Simulation summary

Within PBEsol, cubic GaSb is found to have a V/N of 28.4 Å³ per atom.

Within PBEsol, trigonal SbAuNiSn (P3m1) is found to have a calculated band gap of 0.00 eV.

Within optB86b-vdW, V3Zn6Al2Ga (C2/m) is found to have a near-Fermi-level density of states (DOS, window half-width ≈ 0.4 eV) of 0.403 states/eV per atom.

monoclinic Y2Co2RhSi (C2/m) was studied in vdW-DF3-opt2, where its near-Fermi-level density of states (DOS, window half-width ≈ 0.2 eV) equals 0.798 states/eV per atom.

La2Ge2S (R-3m) was studied in LDA, where its formation energy from the elements equals -1.36 eV per atom.

rhombohedral Hg7Se6Te (R3m) (at 1 gigapascals) was studied in HSE12, where its calculated band gap equals 0.00 eV.

orthorhombic Hf3BN2 (Immm) was studied in HISS+SOC, where its V/N equals 12.2 Å³ per atom.

V (Im-3m) (+1.5% uniaxial strain along [111]) was studied in LDA, where its Fermi-surface average of vF equals 3.928 10⁵ m/s, its direction-averaged Drude plasma frequency equals 8.271 eV, its free-carrier plasma energy in the ab plane equals 8.242 eV, its intraband plasma energy for polarisation parallel to the c axis equals 8.330 eV, its ρ0λ averaged over transport directions equals 3.398 10⁻¹⁶ Ω m² and its (ρλ)_ab equals 3.444 10⁻¹⁶ Ω m². As measured, unstrained V (Im-3m) has a plasma energy of 4.92 eV (from infrared Drude fit, optical), a plasma energy of 5.2 eV and a plasma energy of 5.29 eV (from infrared Drude fit, optical).

Within PBEsol+DMFT, monoclinic MoTeS4 (P2/m) (+2% equibiaxial strain in (100)) is found to have a maximum PM-phase persistent d-shell moment of 1.767 Bohr magnetons and a largest instantaneous d-shell moment m_inst of 2.364 Bohr magnetons.

trigonal Pt3Cd2Cu (P-3m1) was studied in r2SCAN, where its product of resistivity and electron mean free path along the c direction equals 11.28 10⁻¹⁶ Ω m².

Within r2SCAN, tetragonal SrRuCuSi2 (I-4m2) is found to have a product of resistivity and electron mean free path along the c direction of 22.23 10⁻¹⁶ Ω m².

Within WC, In4PAsSb2 (P-4m2) is found to have a V/N of 30.3 Å³ per atom.

Within rVV10, MoW3S12 (P4) is found to have a bulk modulus B of 36 GPa.

cubic Rb3AsSe4 (I-43m) was studied in PET-OMAD-S (machine-learned potential), where its stiffness matrix element C11 equals 28.78 GPa, its stiffness matrix element C12 equals 6.60 GPa and its stiffness matrix element C44 equals -3.16 GPa.

trigonal InGa3P3Sb (P3m1) (+1.6% (11-20) biaxial strain, out-of-plane dimension fixed) was studied in PBEsol, where its lowest zone-centre optic mode frequency (negative when imaginary) equals 42.85 cm⁻¹.

Within PBEsol, trigonal Al6As5Sb (P3m1) is found to have a stiffness matrix element C13 of 36.10 GPa, a stiffness matrix element C33 of 134.2 GPa, a stiffness matrix element C44 of 32.38 GPa, a ν_VRH of 0.270, an empirical Vickers hardness estimate of 5.592 GPa and a longitudinal wave speed cL in a polycrystal of 5.555 km s⁻¹.

Within PET-OMat-S (machine-learned potential), tetragonal HfTiCu (P4/mmm) is found to have a lowest zone-centre optic mode frequency (negative when imaginary) of 69.59 cm⁻¹.

tetragonal HfVNi2Ge4 (P4mm) was studied in HSE06, where its calculated band gap equals 0.00 eV.

tetragonal NaMnSe2 (I-4m2) was studied in SCAN+rVV10, where its net magnetization equals 1.00 μ_B/atom.

orthorhombic Ru2Cu2Zn3Cd (Fmmm) was studied in AM05, where its near-Fermi-level density of states (DOS, window half-width ≈ 0.2 eV) equals 0.421 states/eV per atom.

Within HSE06, MgSc3O (Pm-3m) is found to have a ν_VRH of 0.193, a longitudinal wave speed cL in a polycrystal of 7.544 km s⁻¹, a transverse acoustic velocity vT in polycrystalline form of 4.656 km s⁻¹ and a Debye temperature from elastic constants of 584.2 K.

Within MACE-MPA-0 (machine-learned potential), trigonal Ti3SbGa2N2 (P3m1) is found to have a V/N of 15.3 Å³ per atom.

Within r2SCAN, hexagonal Zr2N2Se (P63/mmc) (+1% equibiaxial strain in (0001)) is found to have a V/N of 15.5 Å³ per atom.

hexagonal NbTiSi (P-62m) was studied in PET-OMat-S (machine-learned potential) (remark: without LO-TO splitting), where its highest phonon wavenumber at q = 0 (without LO–TO splitting) equals 460 cm⁻¹.

Within r²SCAN+D3(BJ), Sn3SSe5 (R3) is found to have a hole effective mass mh* harmonically averaged over directions of 0.966 m_0.

tetragonal VNi2Zn (P4/mmm) was studied in HSE03, where its near-Fermi-level density of states (DOS, window half-width ≈ 0.2 eV) equals 0.423 states/eV per atom and its Fermi-surface average of vF equals 4.914 10⁵ m/s.

Within r2SCAN, FeCd2Ag (P4/mmm) (+1% biaxial strain in the (001) plane) (remark: doubtful: the differences between the cells may be largely numerical noise or rounding) is found to have a lowest zone-centre optic mode frequency (negative when imaginary) of 70.41 cm⁻¹.

Within optB88-vdW, Cu3Si2 (R-3m) (+2.25% shear strain between [0001] and [1-100]) is found to have a near-Fermi-level density of states (DOS, window half-width ≈ 0.2 eV) of 0.270 states/eV per atom.

Within LDA, monoclinic NaO2F2 (C2/m) is found to have a V/N of 11.5 Å³ per atom.

Within PBEsol, trigonal SrCaAg2Ga2 (P-3m1) is found to have a bulk modulus B of 49 GPa.

Within B3PW91, orthorhombic CdZnHg2STe3 (Amm2) (-2.4% (001) biaxial strain, out-of-plane dimension fixed) is found to have a calculated band gap of 1.11 eV.

trigonal Cd3HgBe2Te6 (P3m1) was studied in HSE06, where its calculated lowest direct bandgap equals 1.315 eV.